According to rev-vdW-DF2, the reaction Ru(acac)2(CO)2(g) + 3 HCHO(g) → Ru(s) + 3 C2H2(g) + 9 CO(g) + 7 H2(g) (acac: acetylacetonate) (remark: this method missed its lab check, putting depositions too far uphill) has an electronic reaction energy of 16.85 eV, a reaction free energy with each gas at 1 bar (200 °C) of 4.54 eV, a reaction free energy with each gas at 1 bar (300 °C) of 2.40 eV and a reaction free energy with each gas at 1 bar (400 °C) of 0.26 eV. At the RPBE//rev-vdW-DF2 level, the reaction Mo(acac)3(g) + 4 chd(g) → Mo(s) + 7/2 cyclo[CH2CH2CH2CH2CHCH](g) + 3 CH3CCC(CH3)O(g) + 3 CO(g) (acac: acetylacetonate, chd: 1,3-cyclohexadiene) (remark: this method missed its lab check, putting depositions too far uphill) shows an electronic reaction energy of 5.53 eV, a reaction free energy with each gas at 1 bar (200 °C) of 1.18 eV, a reaction free energy with each gas at 1 bar (300 °C) of 0.33 eV and a reaction free energy with each gas at 1 bar (400 °C) of -0.50 eV.